First-principles data

[DFT-r2SCAN] AgZnGa2 [C2/c]: ρλ figure of merit along the worst transport axis = 14.4 ×10⁻¹⁶ Ω m²
[DFT-r2SCAN] La3RuAl3Si2 [P-62m]: elastic constant C11 = 104 GPa, elastic constant C12 = 49.1 GPa, elastic constant C13 = 62.3 GPa, elastic constant C33 = 169 GPa, elastic constant C44 = 78.5 GPa
[r2SCAN+rVV10] Cs₄OCl₂ [No. 12]: cell volume per atom = 34.6 Å3/atom
[DFT-r2SCAN] Ru2GaGe [Fm-3m]: closest Ru–Ga contact distance = 2.60 Å, closest Ru–Ge contact distance = 2.60 Å
[DFT-r2SCAN] Sr2CuWO6 [C2/m]: spacing between the uppermost valence band and the next one of like spin = 0.48 eV
[DFT-r2SCAN] HfFe₄Rh [No. 216]: plasma energy ħω_p = 3.46 eV, √⟨v_F²⟩ = 3.00 ×10⁵ m/s, ρλ = 14.4 ×10⁻¹⁶ Ω m², current spin polarisation P = 26 %
[r2SCAN+rVV10 shifted to the HSE06 gap] anti-Ruddlesden-Popper Ca₄Sb₂O: computed E_onset − Eg = 0.30 eV, direct absorption onset at α = 10 μm⁻¹ = 2.41 eV, α_direct at λ = 589 nm = 4.9 per μm, theoretical maximum power conversion efficiency of a 0.5 μm thick solar cell from direct absorption = 20.8 %
[r2SCAN+rVV10] C₄H₃BrN₂O [No. 14]: a-axis hole effective mass = 2.0 m₀, hole mass along the b-axis = 3.1 m₀, hole effective mass perpendicular to the ab plane = 14 m₀
[DFT-r2SCAN] Sc₆IrSn₂ [No. 189], iridium-193 Mössbauer spectra: Ir Mössbauer isomer shift with respect to iridium metal = 2.52 mm/s
[DFT-r2SCAN] Ag₂Au₂In [No. 15]: interband part of Im ε(ω) at a photon energy of 0.5 eV = 102, interband part of Im ε(ω) at a photon energy of 0.75 eV = 60, interband part of Im ε(ω) at a photon energy of 1 eV = 39, interband part of Im ε(ω) at a photon energy of 1.25 eV = 26, interband part of Im ε(ω) at a photon energy of 1.5 eV = 15, interband part of Im ε(ω) at a photon energy of 2 eV = 7.6
[r2SCAN+rVV10] TaVSe₄ [No. 12]: ρλ figure of merit along the worst transport axis = 407 ×10⁻¹⁶ Ω m²
[DFT-r2SCAN] LaTa₄O₁₂ [No. 229]: reflectance (λ = 450 nm) = 15 %, reflectance (λ = 550 nm) = 13 %, reflectance (λ = 633 nm) = 12 %, reflectance (λ = 650 nm) = 12 %